DFT results

| compound | case | functional | remark | transition level below conduction band (+1/-1, between each charge's most stable site, counting only the hydride at -1) [eV] | transition level below conduction band (+1/-1, between each charge's most stable site) [eV] |
|---|---|---|---|---|---|
| interstitial H in loosely packed, low-density amorphous InGaZnO4 (5.24 g/cm³) | 168-atom sample no. 1 | HSE06 (relaxed in HSE06) | a learned potential made the glass; not checked against measurements; the RPA puts such levels lower in energy | -0.34 | 0.12 |